DFT results

At the SevenNet-l3i5 (machine-learned potential) level, Ti3Nb3Ge4 (Amm2) (remark: without LO-TO splitting) shows a highest optical phonon frequency at Γ of 297 cm^-1.
At the MACE-MPA-0 (machine-learned potential) level, Pb3CdS2Se2 (R-3m) (remark: without LO-TO splitting) shows a highest optical phonon frequency at Γ of 239 cm^-1.
At the MACE-MPA-0 (machine-learned potential) level, a 2D form of Al1 Se1 (remark: without LO-TO splitting) shows a highest optical phonon frequency at Γ of 421 cm^-1.
At the GFN1-xTB (tight binding) level, tetragonal Nb8 Re1 (I4/mmm) (remark: without LO-TO splitting) shows a highest optical phonon frequency at Γ of 182 cm^-1.
According to DFT-PBEsol, tetragonal Ba4 In1 (I4/m) (remark: without LO-TO splitting) has a highest optical phonon frequency at Γ of 94 cm^-1.
According to EAM (force field), orthorhombic Fe1 Pd5 (Cmmm) (remark: without LO-TO splitting) has a highest optical phonon frequency at Γ of 224 cm^-1.
According to AM05, Rb2SCl4 (I4/mmm) (remark: without LO-TO splitting) has a highest optical phonon frequency at Γ of 271 cm^-1.
At the PET-OMat-S (machine-learned potential) level, cubic Laves phase Au2Pb ((001) biaxial strain, ε = -0.5%) (remark: without LO-TO splitting) shows a highest optical phonon frequency at Γ of 168 cm^-1.
At the SevenNet-0 (machine-learned potential) level, Ca4N2Se (Cmcm) (remark: without LO-TO splitting) shows a highest optical phonon frequency at Γ of 446 cm^-1.
At the SevenNet-l3i5 (machine-learned potential) level, orthorhombic ordered LiGa1.5Al0.5In (Immm) (remark: without LO-TO splitting) shows a highest optical phonon frequency at Γ of 302 cm^-1.
At the DFT-PBEsol level, orthorhombic Br3 Rb2 Tl1 (Immm) (remark: without LO-TO splitting) shows a highest optical phonon frequency at Γ of 102 cm^-1.
At the PET-MAD-S 1.6+D3(BJ) (machine-learned potential) level, orthorhombic C6H9FO4 (P2_12_12_1) (under 4 GPa) (remark: without LO-TO splitting) shows a highest optical phonon frequency at Γ of 3342 cm^-1.
At the DFT-r2SCAN level, H-type La2Si2O7 (P-1) (remark: without LO-TO splitting) shows a highest optical phonon frequency at Γ of 1031 cm^-1.
According to rVV10, monoclinic C2 N2 O6 S2 (C2/c) (under 6 GPa) (remark: without LO-TO splitting) has a highest optical phonon frequency at Γ of 1651 cm^-1.
At the DFT-PBEsol level, tetragonal Cu1 P1 Se2 Y2 (I-4m2) (remark: without LO-TO splitting) shows a highest optical phonon frequency at Γ of 310 cm^-1.
According to DFT-PBEsol, trigonal Hg3 Pb2 S6 Sn1 (P3m1) (remark: without LO-TO splitting) has a highest optical phonon frequency at Γ of 239 cm^-1.